When InVO4 (I41/amd) is calculated with DFT (r2SCAN), the average Bader volume per In atom is 11.0 Å^3, the average Bader volume per V atom is 7.3 Å^3 and the average Bader volume per O atom is 13.8 Å^3.

When Ca2AgZn (Amm2) is calculated with DFT (r2SCAN), the closest Ag–Zn contact distance is 2.70 Å, the closest Ca–Ag contact distance is 3.16 Å and the closest Ca–Zn contact distance is 3.18 Å.